Computed values

RhPbBi in Ima2, (010) surface, 6.7 Å film by revPBE (remark: doubtful: it includes the strain energy of another functional's geometry) => surface energy 0.26 J/m²
(010) MgIn2 surface in C2/m, #12, 10.8 Å film by r²SCAN+D3(BJ) (remark: doubtful: it includes the strain energy of another functional's geometry) => surface energy 0.76 J/m²
AgPS3 in C2/m, (010) surface, 13.5 Å film by PBEsol => surface energy 0.25 J/m²
SrCuSb in P63/mmc, (11-20) surface, 6.7 Å film by WC => surface energy 1.06 J/m²
(0001) Ru surface, 10.7 Å film by EAM (force field) => surface energy 3.03 J/m²
(001) AgZr2 surface in I4/mmm, #139, 18.2 Å film by PET-MAD-S 1.6 (machine-learned potential) => surface energy 2.54 J/m²
(11-20) B2AsSb surface in R3m, #160, 7.1 Å film by PET-OMat-S (machine-learned potential) => surface energy 1.17 J/m²
SnGe4C in P3m1, (11-20) surface, 3.9 Å film by PBE => surface energy 0.30 J/m²
(110) Fe2PtPd surface in Pmmm, #47, 8.7 Å film by PBEsol => surface energy 2.05 J/m²
L10 NiFe in P4/mmm, (110) surface, 8.7 Å film by EAM (force field) => surface energy 1.70 J/m²
Cd3SSe2 in Immm, (001) surface, 11.8 Å film by TPSS (remark: doubtful: it includes the strain energy of another functional's geometry) => surface energy 0.45 J/m²
(111) PdSb2 surface in Pa-3, #205, 11.2 Å film by PET-OMat-S (machine-learned potential) => surface energy 0.72 J/m²
(110) ScCoTe surface in F-43m, #216, 6.4 Å film by PBE => surface energy 1.14 J/m²
SrCa5 in C2/m, (100) surface, 9.7 Å film by PBE => surface energy 0.43 J/m²
(11-20) In2NP surface in P3m1, #156, 7.6 Å film by PET-MAD-S 1.6 (machine-learned potential) => surface energy 0.52 J/m²
(110) fct CoPt surface, 5.6 Å film by EAM (force field) => surface energy 2.54 J/m²
CsCuCl2Br in Cmcm, (100) surface, 7.2 Å film by PBEsol => surface energy 0.15 J/m²
(100) LaCuSb2 surface in P4/nmm, #129, 4.3 Å film by PBEsol => surface energy 0.89 J/m²
(001) ReSTe surface in F-43m, #216, 10.2 Å film by RPBE (remark: doubtful: it includes the strain energy of another functional's geometry) => surface energy 0.41 J/m²
(11-20) La2FeAlO6 surface in R-3, #148, 8.3 Å film by PBE (remark: not the ground state) => surface energy 0.89 J/m²
PbSeO3 in P21/m, (001) surface, 19.2 Å film by LDA (remark: doubtful: it includes the strain energy of another functional's geometry) => surface energy 0.22 J/m²
(0001) covellite CuS surface, 22.0 Å film by PET-OMat-S (machine-learned potential) => surface energy 0.59 J/m²
(100) NaCuSe surface in P4/nmm, #129, 6.0 Å film by PBEsol => surface energy 0.43 J/m²
(11-20) MgS2 surface in R-3m, #166, 7.9 Å film by vdW-DF-cx (remark: doubtful: it includes the strain energy of another functional's geometry) => surface energy 0.79 J/m²
(100) InI surface in Cmcm, #63, 9.5 Å film by PET-OMAD-S (machine-learned potential) => surface energy 0.17 J/m²
(100) Na3HF2 surface in C2/m, #12, 5.0 Å film by PET-OMat-S (machine-learned potential) => surface energy 0.55 J/m²
Cu3Al in Pmmn, (100) surface, 6.3 Å film by PET-OMAD-S (machine-learned potential) => surface energy 1.48 J/m²
MoGe2 in Pnma, (010) surface, 6.9 Å film by r2SCAN (remark: doubtful: it includes the strain energy of another functional's geometry) => surface energy 1.88 J/m²
layered hexagonal AlN in P63/mmc, (10-10) surface, 11.4 Å film by PBEsol+D3(BJ) (remark: doubtful: it includes the strain energy of another functional's geometry) => surface energy 2.46 J/m²
(10-10) hexagonal ZnS surface, 6.6 Å film by PET-MAD-S 1.6 (machine-learned potential) => surface energy 0.49 J/m²
(001) ZnSnO3 surface in C2/m, #12, 15.3 Å film by SevenNet-l3i5 (machine-learned potential) => surface energy 0.78 J/m²
(110) Heusler TiRu2Al surface in Fm-3m, #225, 8.5 Å film by optB88-vdW (remark: doubtful: it includes the strain energy of another functional's geometry) => surface energy 2.50 J/m²